Calculated properties

| Formula | Symmetry | Theory | Result |
|---|---|---|---|
| rhombohedral Ca4Ta3NbN8 | R-3m, no. 166 | DFT-r2SCAN | logarithmic mean energy of the phonons that couple in r2SCAN 15.9 meV; London penetration depth without defects in r2SCAN 63 nm; coherence length without defects in r2SCAN 16 nm; spread of the superconducting gap over the Fermi surface in r2SCAN 26 %; product of λ and the phonons' mean square energy in r2SCAN 1294 meV² |
| Cu7Ge2 | P-62m | DFT-r2SCAN | logarithmic mean energy of the phonons that couple in r2SCAN 13.2 meV; product of λ and the phonons' mean square energy in r2SCAN 78 meV² |
| trigonal Nb6MoB8C3 | P-3m1, no. 164 | DFT-r2SCAN | logarithmic mean energy of the phonons that couple in r2SCAN 26.6 meV; London penetration depth without defects in r2SCAN 63 nm; coherence length without defects in r2SCAN 42 nm; spread of the superconducting gap over the Fermi surface in r2SCAN 39 %; product of λ and the phonons' mean square energy in r2SCAN 1114 meV²; thermodynamic critical field at 0 K 96 mT |
| tetragonal Ti4Nb5Re | P4/m, no. 83 | DFT-r2SCAN | logarithmic mean energy of the phonons that couple in r2SCAN 14.0 meV; London penetration depth without defects in r2SCAN 62 nm; coherence length without defects 18 nm; spread of the superconducting gap over the Fermi surface in r2SCAN 23 %; product of λ and the phonons' mean square energy in r2SCAN 324 meV² |
| ErGa6 | P4/nbm | DFT-r2SCAN | logarithmic mean energy of the phonons that couple in r2SCAN 8.2 meV; London penetration depth without defects in r2SCAN 51 nm; coherence length without defects in r2SCAN 1140 nm; spread of the superconducting gap over the Fermi surface in r2SCAN 153 %; product of λ and the phonons' mean square energy in r2SCAN 70 meV²; depairing current density without defects 3 MA/cm² |
| cubic La3Al | Pm-3m, no. 221 | DFT-r2SCAN | logarithmic mean energy of the phonons that couple in r2SCAN 6.3 meV; London penetration depth without defects in r2SCAN 95 nm; coherence length without defects in r2SCAN 5 nm; spread of the superconducting gap over the Fermi surface in r2SCAN 16 %; product of λ and the phonons' mean square energy in r2SCAN 184 meV² |
| ScNbC2 | R-3m | DFT-r2SCAN | logarithmic mean energy of the phonons that couple in r2SCAN 33.0 meV; product of λ and the phonons' mean square energy in r2SCAN 589 meV² |
| orthorhombic CaIrGa4 | Pmma, no. 51 | DFT-r2SCAN | logarithmic mean energy of the phonons that couple in r2SCAN 11.4 meV; London penetration depth without defects in r2SCAN 61 nm; coherence length without defects in r2SCAN 4730 nm; product of λ and the phonons' mean square energy in r2SCAN 83 meV² |
| orthorhombic AcHg2 | Imma, no. 74 | DFT-r2SCAN | logarithmic mean energy of the phonons that couple in r2SCAN 4.5 meV; London penetration depth without defects in r2SCAN 78 nm; coherence length without defects in r2SCAN 71 nm; spread of the superconducting gap over the Fermi surface in r2SCAN 58 %; product of λ and the phonons' mean square energy in r2SCAN 35 meV² |
| hexagonal Mg2CuAl3 | P63/mmc, no. 194 | DFT-r2SCAN | logarithmic mean energy of the phonons that couple in r2SCAN 20.3 meV; London penetration depth without defects in r2SCAN 39 nm; coherence length without defects in r2SCAN 4959 nm; product of λ and the phonons' mean square energy in r2SCAN 253 meV² |
| rhombohedral SrPd2Sn | R-3m, no. 166 | DFT-r2SCAN | logarithmic mean energy of the phonons that couple in r2SCAN 8.8 meV; London penetration depth without defects in r2SCAN 38 nm; coherence length without defects in r2SCAN 7178 nm; product of λ and the phonons' mean square energy in r2SCAN 46 meV² |
| tetragonal ZrNb2SnH6 | I4/mmm, no. 139 | DFT-r2SCAN | logarithmic mean energy of the phonons that couple in r2SCAN 15.8 meV; London penetration depth without defects in r2SCAN 81 nm; coherence length without defects in r2SCAN 66 nm; spread of the superconducting gap over the Fermi surface in r2SCAN 43 %; product of λ and the phonons' mean square energy in r2SCAN 1125 meV²; thermodynamic critical field at 0 K 47 mT |
| tetragonal Sc2Hf5N7 | I4/mmm, no. 139 | DFT-r2SCAN | logarithmic mean energy of the phonons that couple in r2SCAN 25.6 meV; London penetration depth without defects in r2SCAN 35 nm; coherence length without defects in r2SCAN 108 nm; spread of the superconducting gap over the Fermi surface in r2SCAN 85 %; product of λ and the phonons' mean square energy in r2SCAN 1071 meV² |
| tetragonal VMo4GeB2 | I4/mcm, no. 140 | DFT-r2SCAN | logarithmic mean energy of the phonons that couple in r2SCAN 25.1 meV; London penetration depth without defects 51 nm; coherence length without defects in r2SCAN 159 nm; spread of the superconducting gap over the Fermi surface in r2SCAN 30 %; product of λ and the phonons' mean square energy in r2SCAN 499 meV² |
| rhombohedral Zr2Nb2C3O | R-3m, no. 166 | DFT-r2SCAN | logarithmic mean energy of the phonons that couple in r2SCAN 24.5 meV; London penetration depth without defects in r2SCAN 53 nm; coherence length without defects in r2SCAN 47 nm; spread of the superconducting gap over the Fermi surface in r2SCAN 33 %; product of λ and the phonons' mean square energy in r2SCAN 964 meV² |
| trigonal HfNb6Mo5 | P3m1, no. 156 | DFT-r2SCAN | logarithmic mean energy of the phonons that couple in r2SCAN 14.9 meV; London penetration depth without defects in r2SCAN 41 nm; coherence length without defects in r2SCAN 110 nm; spread of the superconducting gap over the Fermi surface in r2SCAN 37 %; product of λ and the phonons' mean square energy in r2SCAN 248 meV² |